{"formula": "Gd2Si2O7 (gadolinium pyrosilicate)", "sg": "No. 92", "xc": "r²SCAN", "weighted surface energy γ̄ (Wulff shape) [J/m^2]": 1.17, "percentage area of the main crystallographic form in the equilibrium habit [%]": 76, "equilibrium crystal shape (ECS) flatness": 1.17, "Wulff shape elongation": 1, "Wulff crystal sphericity": 0.90, "energy of formation of a 5 nm nanocrystal [eV atom⁻¹]": -3.310}
{"formula": "Na3V(SO4)3", "sg": "R3c", "xc": "r²SCAN", "weighted surface energy γ̄ (Wulff shape) [J/m^2]": 0.37, "equilibrium crystal shape (ECS) flatness": 1}
{"formula": "Rb2MgSiS4", "sg": "I-42m", "xc": "r2SCAN+rVV10", "weighted surface energy γ̄ (Wulff shape) [J/m^2]": 0.38, "percentage area of the main crystallographic form in the equilibrium habit [%]": 57, "equilibrium crystal shape (ECS) flatness": 1, "Wulff shape elongation": 2.08, "Wulff crystal sphericity": 0.86, "energy of formation of a 5 nm nanocrystal [eV atom⁻¹]": -1.285}
{"formula": "NaCl-type scandium monocarbide", "xc": "r²SCAN", "weighted surface energy γ̄ (Wulff shape) [J/m^2]": 0.20, "percentage area of the main crystallographic form in the equilibrium habit [%]": 100, "equilibrium crystal shape (ECS) flatness": 1, "Wulff shape elongation": 1, "Wulff crystal sphericity": 0.93, "energy of formation of a 5 nm nanocrystal [eV atom⁻¹]": -0.232}